Calculated properties

A neutral Cs-on-K antisite (CsK) in trigonal CsK2ScP2O8 in No. 164 (28-atom supercell, elemental reference states) was studied in GGA-PBEsol, where its defect formation energy equals 0.51 eV.
A Mo atom occupying a Co lattice site (MoCo) in B2 CoSi (on 1 of 16 sublattice sites) was studied in r²SCAN, where its density of states within about 0.4 eV of the Fermi level equals 0.286 states/eV per atom, its spin polarisation near the Fermi level equals -14.26 %, its net spin moment of the cell equals 12.68 μB and its largest spin moment on one atom equals 1.001 μB.
P substituting for O (site 2 of 3) in CaSeO3 in P21/c (1 in 24) was studied in GGA-PBEsol, where its net spin moment of the cell equals 1 μB and its largest spin moment on one atom equals 0.369 μB.
the trigonal TaV3Ga2C2(11-20) surface in No. 156 (5.9 Å thick film) was studied in r²SCAN, where its work function equals 3.82 eV.
Within optB88-vdW, a neutral B interstitial (B_i) in stillwellite-type BaBAsO5 (24-atom simulation cell) is found to have a theoretical widest gap near the Fermi level of 2.458 eV and a theoretical gap between filled and empty levels of 0.595 eV.
Within SCAN+rVV10, Si substituting for B in Li2AlBS4 in I-4 (1 in 8) (remark: doubtful: the moment doesn't fit the electron count, so bands are partly filled on this k-mesh) is found to have a net spin moment of the cell of 0.749 μB and a largest spin moment on one atom of 0.153 μB.
cubic AgVO3 in No. 204 was studied in HSE06, where its theoretical band gap equals 0.00 eV.
rhombohedral Sn6SiGe7 in No. 160 was studied in LDA (remark: doubtful: it includes the strain energy of another functional's geometry), where its energy of formation equals 0.10 eV/atom.